[WC] 1T-platinum ditelluride, under +0.75% shear between [1-100] and [11-20]: electronic density of states near the Fermi level (within about 0.2 eV) = 0.420 states/eV per atom, average electron speed at the Fermi level = 5.134 10⁵ m/s
[TM] MgNi2Ga (P4/mmm, No. 123): heat of formation = -0.32 eV/atom
[DFT (PBEsol)] AgCuAl3 (I4mm) (remark: without LO-TO splitting): maximum zone-center phonon frequency (no LO-TO splitting) = 264 cm^-1
[DFT (r2SCAN)] Ag2GeSe2Te (Imm2, No. 44): min. optical phonon freq. at Γ (imag. as negative) = 20.37 cm^-1
[PET-OMAD-S (machine-learned potential)] MgScAlHfN4 (P2/m, No. 10): cell volume per atom = 10.3 Å3/atom
[PET-MAD-S 1.6 (machine-learned potential)] Ta4NbW (C2/m, No. 12): bulk modulus B = 140 GPa
[DFT (PBEsol)] SnGe9 (I-4m2, No. 119): min. optical phonon freq. at Γ (imag. as negative) = 48.40 cm^-1
[DFT (r2SCAN)] MgPb4S5 (Immm): heat of formation = -0.84 eV/atom
[DFT (r2SCAN)] Rb2SrOsO6 (Fm-3m) (remark: doubtful): directional harmonic mean hole mass ⟨1/m_h*⟩⁻¹ = 2.960 m_0
[DFT-LDA] GeSb2SeTe3 (R3m, No. 160): bulk modulus B = 45 GPa
[TPSS] SnGe3 (P-4m2, No. 115), (001) plane strained biaxially by -0.5%: cell volume per atom = 26.5 Å3/atom
[PET-OMAD-S (machine-learned potential)] TaSi3Ge4 (R3m, No. 160) (remark: without LO-TO splitting): maximum zone-center phonon frequency (no LO-TO splitting) = 396 cm^-1